wurtzite aluminium nitride, complex of Sc incorporated on the Al sublattice and S incorporated on the N sublattice, charge 0, spin 1/2, about Cs symmetry, nucleus: Al with 3 N at 1.85 to 1.87 Å and 1 S at 2.19 Å, 3.71 Å from the atom with the most spin, mean of 2 alike | HSE06 (remark: rough, as it's sensitive to the k-mesh; the isotropic part lacks core polarization) | isotropic ²⁷Al HFCC 9.05 MHz | axial part b of the aluminum-27 hyperfine interaction (A∥ = A_iso + 2b) 1.11 MHz
corundum (aluminum(III) oxide), complex of Zn incorporated on the Al sublattice and Ga incorporated on the Al sublattice, charge 0, spin 1/2, about C1 symmetry, nucleus: Al with 6 O at 1.85 to 1.96 Å, 1.92 Å from the atom with the most spin | r2SCAN on HSE06 geometries (remark: HSE06, which gave the structure, may spread the hole too far; the isotropic part lacks core polarization) | isotropic ²⁷Al HFCC -12.0 MHz | axial part b of the aluminum-27 hyperfine interaction (A∥ = A_iso + 2b) 0.52 MHz